DFT results

[r2SCAN+rVV10] a-SiO2 with an OH site density of 4.1 sites/nm², CF3C2H4SH adsorbed, slab cell with a surface area of 1.45 nm² (remark: one patch of a glass that a learned potential made; the slab has a lower form): shortest distance from the molecule's S to the surface's H = 2.38 Å, shortest distance from the molecule's F to the surface's H = 2.13 Å, net Bader charge of the adsorbed molecule = 0.02 e